{"compound": "Ta3Ti2", "space_group": "I4/mmm", "method": "DFT-PBEsol", "ΔHf [eV per atom]": 0.09}